Calculated properties

Task: estimate the GGA-PBEsol result for ordered In0.8Al0.2As0.2P0.8 (R3m).
Answer: cell volume per atom 24.9 Å³ per atom

Task: estimate the r²SCAN result for Mo4Ag (I4/m).
Answer: E_f 0.39 eV atom⁻¹

Q: What does GGA-PBEsol give for Rb2NaLi3H6 (C2)?
A: The CBM effective mass is 0.52 m0.

Q: What does HISS give for SnPb5Si2 (Amm2)?
A: The density of electronic states g(E) within roughly 0.2 eV on either side of the Fermi level is 0.100 states/eV per atom.

Q: What does HSE give for ordered Ti0.5Zr0.5WN2 (Amm2)?
A: The calculated E_g is 0.00 eV.

Q: What does PET-OMat-S+D3(BJ) (machine-learned potential) give for InGa5P6 (P3m1)?
A: The G_VRH is 43.01 GPa, the polycrystalline Young's modulus (Hill) is 108.9 GPa, the elastic stiffness c11 is 137.1 GPa, the elastic stiffness c12 is 53.55 GPa, the elastic stiffness c13 is 35.79 GPa and the elastic stiffness c33 is 172.6 GPa.

Q: What does revTPSS give for Ti2ZnN MAX phase (remark: doubtful: it includes the strain energy of another functional's geometry)?
A: The E_f is -1.05 eV atom⁻¹.

Q: What does DFT-LDA give for La2AlSi2 (Immm)?
A: The density of electronic states g(E) within roughly 0.2 eV on either side of the Fermi level is 0.696 states/eV per atom.

Task: estimate the r²SCAN result for AlB2As3 (I-4m2) (pressure: 7.5 GPa).
Answer: lowest ω_opt(Γ) (< 0 if imaginary) 104.6 cm-1

Task: estimate the PET-OMAD-S (machine-learned potential) result for ordered Ga0.5Al0.5P (P3m1) (shear strain of +1.2% between the [1-100] and [0001] directions).
Answer: energy relative to the unstrained structure 0.354 meV per atom and shear stress component 0.446 GPa

Task: estimate the GGA-PBEsol result for ordered Mg2In0.5Ga0.5AsN4 (Pm) (in the unit cell of Mg4InGaSb2N8) (remark: without LO-TO splitting).
Answer: highest phonon wavenumber at q = 0 (without LO–TO splitting) 700 cm-1

Q: What does SCAN give for Hf2PtS6 (P-3m1)?
A: The calculated lowest direct bandgap is 1.673 eV.

Task: estimate the PBEsol+SOC result for IrPtGe (P-62m) (remark: doubtful: it includes the strain energy of another functional's geometry).
Answer: E_f -0.12 eV atom⁻¹

Task: estimate the GGA-PBEsol result for SrCa2Se3 (P-3m1).
Answer: E_f -2.05 eV atom⁻¹

Q: What does HSE give for TlCdFBr2 (P21/m) (-0.5% equibiaxial strain in (001))?
A: The calculated E_g is 4.24 eV.

Task: estimate the TPSS result for SrRu2Si2 (I4/mmm).
Answer: cell volume per atom 18.1 Å³ per atom